DFT-PBEsol predicts that MgCdSe2 (I-42d) has a calculated minimum vertical band gap of 1.488 eV.